Calculated properties

InGaZnO4 with an amorphous structure, O atom (of a hydroxyl; neighbours Ga at 1.98 Å (which has 5 O), In at 2.21 Å (5 O), In at 2.54 Å (6 O); H at 0.975 Å; 0.98 Å from the defect) at interstitial H (charge +1; as a hydroxyl; nearest metals Ga at 2.5 Å, In at 2.7 Å, In at 2.8 Å, Ga at 3.1 Å and In at 3.1 Å), spectral broadening 1 eV, measured ZnO peak used as the energy calibration standard / r²SCAN with a full core hole (remark: such values missed their lab check; a learned potential made the glass) / onset energy of the oxygen K-edge NEXAFS spectrum at the 0.25 Mb level: 533.98 eV / O K-edge XAS intensity-weighted average energy (IWAE, 528–548 eV): 538.98 eV / position of the 1st of 2 absorption peaks at the O K edge: 536.2 eV / O K-edge XAS peak position (peak 2 of 2): 543.5 eV
Ga2O3 with an amorphous structure, O atom (neighbours Ga at 1.94 Å (which has 5 O), Ga at 2.01 Å (5 O), Ga at 2.04 Å (6 O), Ga at 2.04 Å (5 O)), non-defective cell, melt-quench realization 4, spectrum broadened by 1 eV, photon energies calibrated using the experimental ZnO peak / r²SCAN with a full core hole (remark: such values missed their lab check; a learned potential made the glass) / onset energy of the oxygen K-edge NEXAFS spectrum at the 0.25 Mb level: 532.68 eV / O K-edge XAS intensity-weighted average energy (IWAE, 528–548 eV): 539.07 eV / position of the 1st of 2 absorption peaks at the O K edge: 534.5 eV / O K-edge XAS peak position (peak 2 of 2): 541.0 eV
a-In-Ga-O (cation ratio In:Ga = 1:1), O atom (neighbours Ga at 1.90 Å (which has 5 O), Ga at 2.01 Å (5 O), Ga at 2.07 Å (5 O), In at 2.26 Å (6 O)), non-defective cell, melt-quench realization 1, spectrum broadened by 1 eV, photon energies calibrated using the experimental ZnO peak / r²SCAN with a full core hole (remark: such values missed their lab check; a learned potential made the glass) / onset energy of the oxygen K-edge NEXAFS spectrum at the 0.25 Mb level: 532.47 eV / O K-edge XAS intensity-weighted average energy (IWAE, 528–548 eV): 538.90 eV / position of the 1st of 5 absorption peaks at the O K edge: 534.5 eV / O K-edge XAS peak position (peak 2 of 5): 536.5 eV / energy of the 3rd of 5 absorption maxima at the oxygen K edge: 538.9 eV / position of the 4th of 5 absorption peaks at the O K edge: 540.7 eV
amorphous In-Ga-Zn oxide (In:Ga:Zn = 10:1:1), O atom (neighbours In at 2.07 Å (which has 5 O), In at 2.10 Å (6 O), In at 2.16 Å (6 O)), defect-free, quenched sample 2, 1 eV broadening, energy scale calibrated to ZnO's measured peak / LAK with a full core hole on r²SCAN geometries (remark: such values missed their lab check; a learned potential made the glass) / onset energy of the oxygen K-edge NEXAFS spectrum at the 0.25 Mb level: 531.16 eV / O K-edge XAS intensity-weighted average energy (IWAE, 528–548 eV): 537.87 eV / position of the 1st of 3 absorption peaks at the O K edge: 533.3 eV / O K-edge XAS peak position (peak 2 of 3): 536.0 eV / energy of the 3rd of 3 absorption maxima at the oxygen K edge: 539.3 eV
amorphous mixed oxide of indium, gallium and zinc in the atomic proportions 1:1:4, O atom (neighbours Ga at 1.87 Å (which has 4 O), Zn at 2.01 Å (5 O), Zn at 2.02 Å (4 O), Zn at 2.09 Å (4 O)), non-defective cell, melt-quench realization 3, spectrum broadened by 1 eV, photon energies calibrated using the experimental ZnO peak / r²SCAN with half a core hole (remark: such values missed their lab check; a learned potential made the glass) / onset energy of the oxygen K-edge NEXAFS spectrum at the 0.25 Mb level: 532.44 eV / O K-edge XAS intensity-weighted average energy (IWAE, 528–548 eV): 538.97 eV / position of the 1st of 3 absorption peaks at the O K edge: 534.6 eV / O K-edge XAS peak position (peak 2 of 3): 539.2 eV / energy of the 3rd of 3 absorption maxima at the oxygen K edge: 541.9 eV
a-In-Zn-O (cation ratio In:Zn = 1:3), mean spectrum of 8 random O atoms, non-defective cell, melt-quench realization 4, spectrum broadened by 1 eV, photon energies calibrated using the experimental ZnO peak / r²SCAN with a full core hole (remark: such values missed their lab check; a learned potential made the glass) / onset energy of the oxygen K-edge NEXAFS spectrum at the 0.25 Mb level: 531.98 eV / O K-edge XAS intensity-weighted average energy (IWAE, 528–548 eV): 538.48 eV / energy position E_max of the only O K-edge XAS maximum: 534.4 eV
amorphous mixed oxide of indium, gallium and zinc in the atomic proportions 4:2:3, O atom (neighbours In at 2.10 Å (which has 6 O), In at 2.12 Å (6 O), In at 2.13 Å (6 O)), non-defective cell, melt-quench realization 1, spectrum broadened by 1 eV, photon energies calibrated using the experimental ZnO peak / r²SCAN with half a core hole (remark: such values missed their lab check; a learned potential made the glass) / onset energy of the oxygen K-edge NEXAFS spectrum at the 0.25 Mb level: 531.38 eV / O K-edge XAS intensity-weighted average energy (IWAE, 528–548 eV): 538.17 eV / position of the 1st of 3 absorption peaks at the O K edge: 533.3 eV / O K-edge XAS peak position (peak 2 of 3): 538.4 eV / energy of the 3rd of 3 absorption maxima at the oxygen K edge: 546.3 eV
a-In-Ga-O (cation ratio In:Ga = 3:1), O atom (neighbours Ga at 1.83 Å (which has 4 O), In at 2.12 Å (5 O), In at 2.14 Å (6 O); 3.62 Å from the defect) at an O vacancy (charge 0; the missing O was bonded to 2 In and 1 Ga; nearest metals Ga at 1.6 Å, In at 2.0 Å, In at 2.6 Å, In at 2.9 Å and In at 3.7 Å), spectral broadening 1 eV, measured ZnO peak used as the energy calibration standard / r²SCAN with half a core hole (remark: such values missed their lab check; a learned potential made the glass) / onset energy of the oxygen K-edge NEXAFS spectrum at the 0.25 Mb level: 531.75 eV / O K-edge XAS intensity-weighted average energy (IWAE, 528–548 eV): 538.58 eV / position of the 1st of 2 absorption peaks at the O K edge: 534.3 eV / O K-edge XAS peak position (peak 2 of 2): 536.6 eV
amorphous mixed oxide of indium, gallium and zinc in the atomic proportions 1:3:2, O atom (neighbours Ga at 1.95 Å (which has 5 O), Zn at 1.96 Å (4 O), Zn at 2.00 Å (4 O), In at 2.20 Å (5 O)), non-defective cell, melt-quench realization 3, spectrum broadened by 1 eV, photon energies calibrated using the experimental ZnO peak / r²SCAN with half a core hole (remark: such values missed their lab check; a learned potential made the glass) / onset energy of the oxygen K-edge NEXAFS spectrum at the 0.25 Mb level: 532.35 eV / O K-edge XAS intensity-weighted average energy (IWAE, 528–548 eV): 539.11 eV / position of the 1st of 3 absorption peaks at the O K edge: 534.6 eV / O K-edge XAS peak position (peak 2 of 3): 537.7 eV / energy of the 3rd of 3 absorption maxima at the oxygen K edge: 540.6 eV
amorphous In-Ga-Zn oxide (In:Ga:Zn = 1:1:2), O atom (neighbours Zn at 1.89 Å (which has 4 O), Zn at 1.93 Å (4 O), Zn at 2.04 Å (4 O), Zn at 2.40 Å (5 O)), defect-free, quenched sample 2, 1 eV broadening, energy scale calibrated to ZnO's measured peak / r²SCAN with a full core hole (remark: such values missed their lab check; a learned potential made the glass) / onset energy of the oxygen K-edge NEXAFS spectrum at the 0.25 Mb level: 532.01 eV / O K-edge XAS intensity-weighted average energy (IWAE, 528–548 eV): 538.48 eV / position of the 1st of 2 absorption peaks at the O K edge: 535.3 eV / O K-edge XAS peak position (peak 2 of 2): 541.5 eV
amorphous mixed oxide of indium, gallium and zinc in the atomic proportions 3:1:2, O atom (neighbours Ga at 1.90 Å (which has 5 O), Zn at 1.91 Å (5 O), In at 2.08 Å (5 O); 2.57 Å from the defect) at an O vacancy (charge +2; the missing O was bonded to 3 In and 1 Zn; nearest metals In at 2.4 Å, In at 2.5 Å, In at 2.6 Å, Zn at 2.8 Å and In at 3.5 Å), spectral broadening 1 eV, measured ZnO peak used as the energy calibration standard / r²SCAN with a full core hole (remark: such values missed their lab check; a learned potential made the glass) / onset energy of the oxygen K-edge NEXAFS spectrum at the 0.25 Mb level: 531.58 eV / O K-edge XAS intensity-weighted average energy (IWAE, 528–548 eV): 538.64 eV / position of the 1st of 3 absorption peaks at the O K edge: 533.9 eV / O K-edge XAS peak position (peak 2 of 3): 541.8 eV / energy of the 3rd of 3 absorption maxima at the oxygen K edge: 544.2 eV
amorphous mixed oxide of indium, gallium and zinc in the atomic proportions 3:1:1, O atom (neighbours Zn at 1.99 Å (which has 4 O), In at 2.07 Å (5 O), In at 2.09 Å (5 O)), non-defective cell, melt-quench realization 2, spectrum broadened by 1 eV, photon energies calibrated using the experimental ZnO peak / LAK with a full core hole on r²SCAN geometries (remark: such values missed their lab check; a learned potential made the glass) / onset energy of the oxygen K-edge NEXAFS spectrum at the 0.25 Mb level: 530.85 eV / O K-edge XAS intensity-weighted average energy (IWAE, 528–548 eV): 538.50 eV / position of the 1st of 4 absorption peaks at the O K edge: 533.1 eV / O K-edge XAS peak position (peak 2 of 4): 537.4 eV / energy of the 3rd of 4 absorption maxima at the oxygen K edge: 539.0 eV / position of the 4th of 4 absorption peaks at the O K edge: 543.5 eV
amorphous mixed oxide of indium, gallium and zinc in the atomic proportions 2:1:2, O atom (neighbours Ga at 1.81 Å (which has 4 O), Ga at 1.88 Å (5 O), Zn at 1.93 Å (5 O)), non-defective cell, melt-quench realization 3, spectrum broadened by 1 eV, photon energies calibrated using the experimental ZnO peak / LAK with a full core hole on r²SCAN geometries (remark: such values missed their lab check; a learned potential made the glass) / onset energy of the oxygen K-edge NEXAFS spectrum at the 0.25 Mb level: 532.59 eV / O K-edge XAS intensity-weighted average energy (IWAE, 528–548 eV): 539.23 eV / position of the 1st of 3 absorption peaks at the O K edge: 534.5 eV / O K-edge XAS peak position (peak 2 of 3): 540.0 eV / energy of the 3rd of 3 absorption maxima at the oxygen K edge: 546.1 eV
amorphous In-Ga-Zn oxide (In:Ga:Zn = 4:1:1), O atom (neighbours Ga at 1.95 Å (which has 5 O), In at 2.15 Å (6 O), In at 2.19 Å (5 O), In at 2.31 Å (6 O)), defect-free, quenched sample 2, 1 eV broadening, energy scale calibrated to ZnO's measured peak / r²SCAN with half a core hole (remark: such values missed their lab check; a learned potential made the glass) / onset energy of the oxygen K-edge NEXAFS spectrum at the 0.25 Mb level: 531.93 eV / O K-edge XAS intensity-weighted average energy (IWAE, 528–548 eV): 538.58 eV / position of the 1st of 2 absorption peaks at the O K edge: 533.5 eV / O K-edge XAS peak position (peak 2 of 2): 539.7 eV
amorphous In-Ga-Zn oxide (In:Ga:Zn = 1:2:1), O atom (neighbours Ga at 1.85 Å (which has 4 O), Ga at 1.87 Å (4 O), Zn at 1.99 Å (3 O); 2.55 Å from the defect) at an O vacancy (charge 0; the missing O was bonded to 1 In, 2 Ga and 1 Zn; nearest metals In at 1.4 Å, Ga at 1.8 Å, Zn at 2.5 Å, Ga at 2.5 Å and Ga at 3.5 Å), 1 eV broadening, energy scale calibrated to ZnO's measured peak / r²SCAN with a full core hole (remark: such values missed their lab check; a learned potential made the glass) / onset energy of the oxygen K-edge NEXAFS spectrum at the 0.25 Mb level: 532.67 eV / O K-edge XAS intensity-weighted average energy (IWAE, 528–548 eV): 538.52 eV / position of the 1st of 2 absorption peaks at the O K edge: 535.9 eV / O K-edge XAS peak position (peak 2 of 2): 542.5 eV
amorphous mixed oxide of indium, gallium and zinc in the atomic proportions 1:3:6, O atom (of those within 4 Å) whose 1s level changes most at an O vacancy (charge 0) / r²SCAN with a full core hole (remark: such values missed their lab check; a learned potential made the glass; some sites may ionize in a larger cell; some sites include a lasting rearrangement of the glass) / ⟨E_onset⟩ of the O K edge (mean of 17 sites, σ_abs = 0.25 Mb, broadening 1 eV, aligned to exp. ZnO peak): 531.93 eV / 17-site minimum of the O K-shell photoabsorption threshold E_th (0.25 Mb crossing, 1 eV smearing, calibrated to the experimental ZnO peak position): 530.66 eV / O K-edge onset (σ = 0.25 Mb, 1 eV broadening, calibrated to expt. ZnO peak, max. of 17 sites): 532.98 eV / 1σ width of the distribution of O K-edge absorption onset energies over 17 sites: 0.63 eV / mean O K-edge absorption threshold energy over the 3 sites coordinated to 2 Ga and 1 Zn (defined at 0.25 Mb, 1 eV broadening, energy axis calibrated on the measured ZnO peak): 532.46 eV / mean O K-edge absorption threshold energy over the 6 sites coordinated to 1 Ga and 3 Zn (defined at 0.25 Mb, 1 eV broadening, energy axis calibrated on the measured ZnO peak): 532.08 eV
amorphous In2O3, O atom (neighbours In at 2.08 Å (which has 5 O), In at 2.13 Å (5 O), In at 2.38 Å (6 O), In at 2.64 Å (6 O); 3.89 Å from the defect) at an O vacancy (charge 0; the missing O was bonded to 4 In; nearest metals In at 1.8 Å, In at 2.2 Å, In at 2.9 Å, In at 3.0 Å and In at 3.1 Å), 1 eV broadening, energy scale calibrated to ZnO's measured peak / LAK with a full core hole on r²SCAN geometries (remark: such values missed their lab check; a learned potential made the glass; it may ionize in a larger cell; includes a lasting rearrangement of the glass) / onset energy of the oxygen K-edge NEXAFS spectrum at the 0.25 Mb level: 530.80 eV / O K-edge XAS intensity-weighted average energy (IWAE, 528–548 eV): 538.17 eV / position of the 1st of 4 absorption peaks at the O K edge: 532.4 eV / O K-edge XAS peak position (peak 2 of 4): 537.8 eV / energy of the 3rd of 4 absorption maxima at the oxygen K edge: 540.0 eV / position of the 4th of 4 absorption peaks at the O K edge: 543.4 eV
amorphous In-Ga-Zn oxide (In:Ga:Zn = 5:1:3), O atom (of a hydroxyl; neighbours In at 2.09 Å (which has 6 O), In at 2.15 Å (6 O); H at 1.002 Å; 1.0 Å from the defect) at interstitial H (charge +1; as a hydroxyl; nearest metals In at 2.5 Å, In at 2.5 Å, In at 3.0 Å, In at 3.0 Å and In at 3.0 Å), 1 eV broadening, energy scale calibrated to ZnO's measured peak / r²SCAN with half a core hole (remark: such values missed their lab check; a learned potential made the glass) / onset energy of the oxygen K-edge NEXAFS spectrum at the 0.25 Mb level: 532.80 eV / O K-edge XAS intensity-weighted average energy (IWAE, 528–548 eV): 539.82 eV / position of the 1st of 2 absorption peaks at the O K edge: 534.8 eV / O K-edge XAS peak position (peak 2 of 2): 540.8 eV
amorphous mixed oxide of indium, gallium and zinc in the atomic proportions 2:2:1, O atom (of a hydroxyl; neighbours Ga at 1.89 Å (which has 4 O), Zn at 2.15 Å (5 O); H at 0.967 Å; 0.97 Å from the defect) at interstitial H (charge +1; as a hydroxyl; nearest metals Ga at 2.3 Å, Zn at 2.6 Å, Ga at 2.9 Å, In at 3.1 Å and Ga at 3.2 Å), spectral broadening 1 eV, measured ZnO peak used as the energy calibration standard / r²SCAN with half a core hole (remark: such values missed their lab check; a learned potential made the glass; includes a lasting rearrangement of the glass) / onset energy of the oxygen K-edge NEXAFS spectrum at the 0.25 Mb level: 533.80 eV / O K-edge XAS intensity-weighted average energy (IWAE, 528–548 eV): 540.02 eV / position of the 1st of 2 absorption peaks at the O K edge: 536.6 eV / O K-edge XAS peak position (peak 2 of 2): 540.7 eV